Boltzmann equation in r²SCAN predicts that C (Fd-3m) has a ratio of coherence conductivity κ_c to total lattice thermal conductivity κ_L at 300 K (BTE with the r2SCAN functional) of 0.00 %, a ratio of maximum to minimum directional lattice thermal conductivity at 300 K from the Boltzmann transport equation with the r2SCAN functional of 1.00, a minimum principal component of κ_ph(300 K) from the BTE at the r²SCAN level of 2320.69 W/m-K, an average frequency-normalised phonon broadening at 300 K at the r2SCAN level of 0.0 % and an average lattice thermal conductivity at 300 K (r2SCAN) of 2320.69 W/m-K. Experiment gives it a thermal conductivity of 19.5 W/(cm K) (diamond, 300 K).

r²SCAN+rVV10 gives the (2 0 1) face of Li2MgBr4 (Cmmm) a surface energy per unit area of 0.26 J m-2.

r²SCAN's bands fitted to HSE06's (with spin-orbit coupling) predicts that wurtzite-derived Mg2SbN3 (Cmc21) has a HSE06+SOC band gap of the bands used of 2.77 eV.

HSE06 predicts that CaSn4Te5 (I4/mmm) has a volume of 32.4 Å^3/atom.